Computed values

rev-vdW-DF2//r²SCAN+rVV10 predicts that the etch step (*Si)2GeCl2 + Cl(g) → (*Si)GeCl3 + *Si• (Cl• breaking the Ge-Si back bond, from the Ge side; once the site has reacted with 1 Cl2) on 2×1-reconstructed Si0.5Ge0.5(100) surface, one Cl per dimer atom (initial bond lengths at one Ge site: Ge–Cl 2.14 and 2.24 Å, Ge–Si 2.37 and 2.46 Å, cell area 1.22 nm²) (remark: r2SCAN+rVV10 missed its lab check on barriers; includes the strain of a crowded layer; its electronic state is in doubt; one random arrangement of the alloy; semilocal DFT tends to lower or remove radicals' barriers; the etchant has already bound at the start; the path was followed in a higher electronic state; the saddle may be that of another motion; without the halogen atom's spin-orbit coupling) has a transition-state energy (relative to the separated reactants) of -1.45 eV.